crystal, case, theory, remark, result
bare (110) face of tungsten, "reaction Hf(NMe2)4 → C8H23HfN4* + H* (by C-H scission; Hf(NMe2)4 = tetrakis(dimethylamido)hafnium) at a full inhibitor layer of (tert-butyl)(dimethylamino)dimethylsilane (bound by SiMe2(tBu)(NMe2) → SiC8H20N* + ½ H2; 2.0 per nm²), 1.48 nm² slab cell, gas phase at 10 Pa", transition-state theory on rev-vdW-DF2//r2SCAN+rVV10, "not checked against measurements; a product has no bond to the surface, and might desorb; assumes that the H is carried off; the inhibitors move aside, over an unknown barrier; with estimated vibrations", "common logarithm of the net per-site reaction rate in s⁻¹ at 150 °C, competition from other reactions ignored -28.5; common logarithm of the net per-site reaction rate in s⁻¹ at 250 °C, competition from other reactions ignored -24.4; common logarithm of the net per-site reaction rate in s⁻¹ at 350 °C, competition from other reactions ignored -21.5"
amorphous HfO₂ surface with 6.7 OH groups per nm² following the reaction WCl₅ → WCl₄* + Cl*, "reaction WCl4* + H2 → WHCl3* + HCl, 1.19 nm² slab cell, gas phase at 10 Pa", transition-state theory on ωB97M-V//r2SCAN+rVV10, not checked against measurements; one patch of a glass that a learned potential made, "common logarithm of the net per-site reaction rate in s⁻¹ at 150 °C, competition from other reactions ignored -13.9; common logarithm of the net per-site reaction rate in s⁻¹ at 250 °C, competition from other reactions ignored -10.8; common logarithm of the net per-site reaction rate in s⁻¹ at 350 °C, competition from other reactions ignored -8.6; common logarithm of the net per-site reaction rate in s⁻¹ at 450 °C, competition from other reactions ignored -7.1"
amorphous SiO₂ with 4.1×10¹⁴ OH/cm², "reaction O-H* + Cu(hfac)2 → O-Cu(hfac)* + Hhfac (Cu(hfac)2 = bis(hexafluoroacetylacetonato)copper) at a full inhibitor layer of (dimethylamino)trimethylsilane (bound by SiMe3(NMe2) + H* → SiC3H9* + C2H7N; 2.8 per nm²), 1.45 nm² slab cell, gas phase at 10 Pa", transition-state theory on rev-vdW-DF2//r2SCAN+rVV10, not checked against measurements; crowded by its periodic images; one patch of a glass that a learned potential made; the slab has a lower form; with estimated vibrations, "common logarithm of the net per-site reaction rate in s⁻¹ at 150 °C, competition from other reactions ignored -21.6; common logarithm of the net per-site reaction rate in s⁻¹ at 250 °C, competition from other reactions ignored -18.1; common logarithm of the net per-site reaction rate in s⁻¹ at 350 °C, competition from other reactions ignored -15.6"
bare (111) face of copper, "reaction [C4H9S]* + Ru(dmpd)2 → dmpd* + [C4H9S]Ru(dmpd) (Ru(dmpd)2 = bis(2,4-dimethylpentadienyl)ruthenium) at a full inhibitor layer of butanethiol (bound by BuSH → C4H9S* + ½ H2; 6.1 per nm²), less one molecule per cell,, 1.48 nm² slab cell, gas phase at 10 Pa", transition-state theory on r2SCAN+rVV10, "not checked against measurements; an inhibitor lifts off the surface, over an unknown barrier; from a constrained structure, not a true saddle; the final products' energy is unknown; with estimated vibrations", "common logarithm of the net per-site reaction rate in s⁻¹ at 150 °C, competition from other reactions ignored -50.9; common logarithm of the net per-site reaction rate in s⁻¹ at 250 °C, competition from other reactions ignored -41.3; common logarithm of the net per-site reaction rate in s⁻¹ at 350 °C, competition from other reactions ignored -34.8"